Calculated properties

crystal; space group; case; method; result; expt.
Sb₆ScY₅; C2/m, no. 12; -; r²SCAN; enthalpy of formation -1.4 eV atom⁻¹; -
C₂F₃N; Cmc2₁, no. 36; at a pressure of 3 GPa; rVV10; V/N 12 A^3/atom; -
tetragonal perovskite BaO₃Ti; -; [110] axis strained uniaxially by +1.2%; vdW-DF-C09; theoretical band gap Eg 1.8 eV; BaO3Ti (P4mm): band gap = 3.2 eV (undoped)
AuF₆Rb; R3̄, no. 148; -; GGA-PBEsol; enthalpy of formation -1.6 eV atom⁻¹; -